DFT results

Task: estimate the band alignment in G0W0 (on r²SCAN's bands) result for a (100)-oriented surface of Ge1 Li2 Mg1 Te4 [#82] (against: CdTe).
Answer: electron injection barrier from CdTe (G0W0) 0.50 eV, hole barrier height Φ_h from CdTe (G0W0) 0.09 eV and limiting energy barrier from CdTe calculated with one-shot GW 0.09 eV